First-principles data

We ran PBE+D3 on AlGaI8Li2 (I-42m) (remark: doubtful: it includes the strain energy of another functional's geometry) and found that its energy of mixing from LiGaI4 and LiAlI4 in the P-4m2 structure is -7.116 meV/atom.